crystal; case; functional; remark; energy change on moving the solute from a substitutional site in bulk Cu to the segregation site [eV]
Pt segregated at the Σ5 (310)[001] symmetric tilt grain boundary in fcc Cu; Cu-site substitution at the loosest site, GB area per solute 0.81 nm²; DFT-r2SCAN; this method missed its lab check; -0.37